| Crystal | Space group | Functional | Remark | E_mix (ref. TiPt8 and TiAu8, both I4/mmm) [meV/atom] |
|---|---|---|---|---|
| Au4Pt4Ti | Cm | HISS | doubtful: it includes the strain energy of another functional's geometry | -39.07 |